DFT results

tetragonal Pt₅Ta₃ (P4/mmm) was studied in DFT-r2SCAN, where its avg. Bader vol. (Ta) equals 12.4 Å^3 and its avg. Bader vol. (Pt) equals 18.8 Å^3. tetragonal Ba₅In₄Mg₄ (I4/m) was studied in DFT-r2SCAN, where its avg. Bader vol. (Ba) equals 35.9 Å^3, its avg. Bader vol. (Mg) equals 14.1 Å^3 and its avg. Bader vol. (In) equals 56.4 Å^3.